DFT results

When chalcopyrite ZnSiN2 (under biaxial strain of -0.5% in the (001) plane) is calculated with PBEsol on HSE06 bands+SOC, the μ_n (directional avg., T = 300 K) is 408.2 cm²/(V s), the mean mobility of electrons parallel to the strained plane at T = 300 K is 460.1 cm²/(V s), the electron mobility perpendicular to the strained plane at 300 K is 304.3 cm²/(V s), the orientation-averaged mobility of holes at 300 K is 43.16 cm²/(V s), the average μ_h in the strain plane at 300 K is 43.98 cm²/(V s) and the 300 K hole mobility in the direction normal to the strained plane is 41.52 cm²/(V s).